With PBEsol on HSE06 geometries, we obtain for a Li$_{i}$-N$_{O}$ pair in beta-Ga$_{2}$O$_{3}$ [C2/m] (charge +1, spin 1/2, on the O site with 3 Ga at a mean 1.87 Å, about C1 symmetry, nucleus: Li with 4 O at 1.74 to 2.22 Å and 2 Ga at 2.30 to 2.36 Å, part of the defect, 4.63 Å from the atom with the most spin) an a$_{iso}$(⁷Li) of 0.33 MHz, a lithium-7 axial hyperfine parameter (A∥ − a$_{iso}$)/2 of 0.33 MHz, a ⁷Li quadrupole coupling constant (QCC) of -0.40 MHz and an atomic spin population (Voronoi partitioning) of 0.001 electrons. Calculations on a 4-layer stack of GaSe in AbbA BaaB AccA CaaC stacking (sites lettered from the bottom, anions in capitals) with HSE06 on r2SCAN+rVV10 geometries (remark: not checked against measurements) yield a CBM weight on layer 1 from the bottom of 20 %, a CBM weight on layer 2 from the bottom of 32 %, a CBM weight on layer 3 from the bottom of 30 % and a CBM weight on layer 4 from the bottom of 18 %.